First-principles data

Crystal	Space group	Method	Theoretical VBM–CBM gap [eV]
YCu4P2	P42/mnm	HISS	0.00